First-principles data

bare W(110) versus amorphous SiO2 with 4.1 OH per nm², initial uptake of tricarbonyl(trimethylenemethane)ruthenium after the inhibitor 3-hexyne (100 Pa; a layer with a one-molecule gap in each cell wherever it stays), precursor at 10 Pa / transition-state theory on r²SCAN+rVV10 (no better than guessing on published processes) (remark: this method missed its lab check on sticking probabilities; first steps on ideal surfaces, not a film's selectivity; one patch of a glass that a learned potential made; the limits are for a further step that takes 1 s or no time; the reference surface relaxed to a lower form; the slab has a lower form; this approach missed its lab check on selectivity; uptake on W(110) is rough) / lower limit of log10 of the uptake rate on W(110) over that on SiO2 (250 °C): 4.5 / lower limit of log10 of the uptake rate on W(110) over that on SiO2 (350 °C): 3.5 / upper limit of log10 of the uptake rate on W(110) over that on SiO2 (250 °C): 6.0 / upper limit of log10 of the uptake rate on W(110) over that on SiO2 (350 °C): 6.8